In<sub>2</sub>ScTe<sub>2</sub>S<sub>2</sub> (space group Cm, no. 8) / TM / average DOS within approximately ±0.4 eV of the Fermi level: 0.330 states/eV per atom
Cd3Mn3S2Se4 (space group P-3m1) / PBEsol+SOC (remark: not the ground state) / average DOS within approximately ±0.4 eV of the Fermi level: 0.352 states/eV per atom / maximum local spin moment: 4.111 Bohr magnetons / magnitude of the largest atomic orbital magnetic moment: 0.018 Bohr magnetons
Al<sub>2</sub>RuCo<sub>2</sub> (space group C2/m, no. 12) / PBEsol+SOC / average DOS within approximately ±0.4 eV of the Fermi level: 0.879 states/eV per atom / maximum local spin moment: 1.299 Bohr magnetons / magnitude of the largest atomic orbital magnetic moment: 0.054 Bohr magnetons
Al<sub>8</sub>Sr<sub>3</sub>Ba (space group P3m1, no. 156) / rev-vdW-DF2 / average DOS within approximately ±0.4 eV of the Fermi level: 0.494 states/eV per atom
Sn<sub>2</sub>NbBa<sub>3</sub>O<sub>9</sub> (space group P-3m1, no. 164) / AM05 / average DOS within approximately ±0.4 eV of the Fermi level: 0.129 states/eV per atom
Ag<sub>3</sub>Zr<sub>6</sub>TiHf<sub>2</sub> (space group Cmmm, no. 65), -1.5% biaxial strain in the (001) plane / AM05 / average DOS within approximately ±0.4 eV of the Fermi level: 0.897 states/eV per atom
Sc2CuRh3Si4 (space group C222) / LAK / average DOS within approximately ±0.4 eV of the Fermi level: 0.405 states/eV per atom
Ga<sub>3</sub>NSb<sub>2</sub> (space group Pmm2, no. 25) / r2SCAN meta-GGA / average DOS within approximately ±0.4 eV of the Fermi level: 0.166 states/eV per atom
CdZnFe<sub>2</sub>Ti<sub>8</sub> (space group I4/mmm, no. 139), +0.75% uniaxial strain along [001] / r2SCAN meta-GGA / average DOS within approximately ±0.4 eV of the Fermi level: 0.707 states/eV per atom / strain energy: 0.306 meV per atom / stress along the uniaxial loading direction (positive for tension): 0.737 GPa
CrAu2 (space group Fmmm) / DFT (PBEsol) / average DOS within approximately ±0.4 eV of the Fermi level: 0.547 states/eV per atom / maximum local spin moment: 3.297 Bohr magnetons
Sn<sub>8</sub>Rh<sub>3</sub>Co (space group P422, no. 89) / BEEF-vdW / average DOS within approximately ±0.4 eV of the Fermi level: 0.495 states/eV per atom
GaInMn<sub>6</sub>C<sub>2</sub> (space group Fm-3m, no. 225) / DFT-LDA / average DOS within approximately ±0.4 eV of the Fermi level: 1.090 states/eV per atom / spin polarization around the Fermi energy: -33.29 % / maximum local spin moment: 2.046 Bohr magnetons
In<sub>6</sub>AuAg<sub>2</sub>Ni<sub>3</sub> (space group R-3, no. 148) / optB86b-vdW / average DOS within approximately ±0.4 eV of the Fermi level: 0.477 states/eV per atom
Cd2Cu5O7 (space group R3m) / vdW-DF-cx / average DOS within approximately ±0.4 eV of the Fermi level: 0.861 states/eV per atom
ZrAl2 (space group P6/mmm) / r2SCAN+D3(BJ)-ATM / average DOS within approximately ±0.4 eV of the Fermi level: 0.400 states/eV per atom
Al<sub>9</sub>LaSc<sub>2</sub> (space group R-3m, no. 166) / HSE06 hybrid DFT / average DOS within approximately ±0.4 eV of the Fermi level: 0.419 states/eV per atom